Simulation summary

Crystal & System & Method & Remark & Result \\
\hline
antipolar orthorhombic (Pbca) HfO2 with Ce on 12.5% of the cation sites, with the dopants filling adjacent cation planes in turn, normal to the polar phase's a axis & Hf28Ce4O64 periodic cell, no epitaxial constraint, relaxed lattice & DFT-LDA & - & minimum pseudocubic lattice parameter 5.006 angstrom; intermediate axis length of the pseudocubic unit cell 5.046 angstrom; longest pseudocubic axis 5.220 angstrom \\
amorphous InGaZnO4 of low density (5.24 g/cm³) & O atom (bonded to 1 In, 1 Ga and 1 Zn; 2.97 Å from the defect) at an O vacancy holding one H (charge +1; as H on metal; the missing O was bonded to 1 In and 2 Zn; nearest metals In at 1.9 Å, Zn at 2.2 Å, Zn at 2.3 Å, Zn at 3.3 Å and In at 4.1 Å) & r2SCAN meta-GGA & such values missed their lab check; a learned potential made the glass; includes a lasting rearrangement of the glass & C_Q (e²qQ/h) of ¹⁷O -4.93 MHz; EFG asymmetry parameter η 0.70 \\
amorphous indium gallium zinc oxide with an atomic ratio of In:Ga:Zn = 2:2:1 & In atom (bonded to 6 O at 2.11 to 2.40 Å), quenched sample no. 3, free of defects & LAK on r²SCAN geometries & such values missed their lab check, which had only other elements; a learned potential made the glass & nuclear quadrupole interaction constant C_Q(¹¹⁵In) -236 MHz \\
Sn substituting for Al at the Σ3 (112)[1-10] symmetric tilt grain boundary in CsCl-type NiAl & 2.49 solute atoms per nm² & r²SCAN + Landauer transport & this method missed its lab check on pure metals' clean boundaries; may not be converged & ΔRA relative to the clean boundary 0.031 fΩ m²; RA product 0.322 fΩ m²; average electron reflection coefficient 25.2 %; Landauer conductance per unit area 0.7831 ×10¹⁵ S/m² \\
the gas-phase dissociation CoF(CO)3⁺ → Co(CO)3⁺ + F & - & ωB97M-V//ωB97X-D3(BJ) & not checked against measurements; a ground state's spin is unsure & dissociation energy at 0 K 3.21 eV \\
(101) surface of α-cristobalite SiO2 with 4.9 Q³ silanols/nm² & band of the Si-O stretch of OH bonded to Si (mixed with the bend of OH bonded to Si; motion of the slab's own bonds; 4 modes per cell) at the reacting site before the step O-H* + HfCp(NMe2)3 → O-Hf(C5H5)(NMe2)2* + HNMe2, 1.6 nm² per periodic cell & rev-vdW-DF2 & - & mean length of the bonds involved in the stretch 1.645 angstrom \\
gas-phase reaction e + Si2H5Cl → Si2H5 + Cl⁺ + 2e & parent molecule: chlorodisilane & CCSD(T)//ωB97X-D3(BJ) & not checked against measurements & 0 K thermochemical limit for the reaction 17.39 eV \\
(100) facet of HfN, Hf/N-terminated, with adsorbed NH & slab cell with a surface area of 1.03 nm² & r²SCAN+rVV10//rev-vdW-DF2 & not checked against measurements; at best metastable in rev-vdW-DF2; the program warned about an electronic state; may be far too high, as forms that rebuild the surface were set aside & mean formation energy per adsorbate at 5.8 per nm², against NH3(g) and H2(g) -0.41 eV \\